Q: What does HSE06 + SOC give for mobile electrons in Ag<sub>3</sub>RhP<sub>2</sub>O<sub>8</sub> (No. 12)?
A: The thermoelectric power at 600 K and a carrier density of 1e+18 cm⁻³ is -541 μV/K, the thermoelectric power at 600 K and a carrier density of 1e+19 cm⁻³ is -347 μV/K, the thermoelectric power at 600 K and a carrier density of 1e+20 cm⁻³ is -186 μV/K and the thermoelectric power at 600 K and a carrier density of 1e+21 cm⁻³ is -110 μV/K.

Q: What does r2SCAN + SOC give for mobile electrons in MgCN<sub>2</sub> (No. 166)?
A: The thermoelectric power at 600 K and a carrier density of 1e+18 cm⁻³ is -687 μV/K, the thermoelectric power at 600 K and a carrier density of 1e+19 cm⁻³ is -489 μV/K, the thermoelectric power at 600 K and a carrier density of 1e+20 cm⁻³ is -293 μV/K and the thermoelectric power at 600 K and a carrier density of 1e+21 cm⁻³ is -119 μV/K.

Task: estimate the r2SCAN + SOC result for mobile electrons in GaScZn<sub>3</sub>BaO<sub>7</sub> (No. 186).
Answer: thermoelectric power at 600 K and a carrier density of 1e+18 cm⁻³ -448 μV/K, thermoelectric power at 600 K and a carrier density of 1e+19 cm⁻³ -255 μV/K and thermoelectric power at 600 K and a carrier density of 1e+20 cm⁻³ -94 μV/K

Q: What does r2SCAN + SOC give for mobile electrons in cuprite (Cu<sub>2</sub>O) (remark: The undoped crystal's own electrons and holes change the coefficient by 10 μV/K or more up to 10¹⁹ per cm³ at 900 K, and the second set's often at heavier doping and lower temperature too. Those values hang on the gap, and on giving electrons and holes the same relaxation time. r2SCAN usually makes a gap too narrow. HSE06 gives these bands a gap of 1.92 eV)?
A: The thermoelectric power at 600 K and a carrier density of 1e+18 cm⁻³ is -566 μV/K, the thermoelectric power at 600 K and a carrier density of 1e+19 cm⁻³ is -378 μV/K, the thermoelectric power at 600 K and a carrier density of 1e+20 cm⁻³ is -190 μV/K and the thermoelectric power at 600 K and a carrier density of 1e+21 cm⁻³ is -56 μV/K.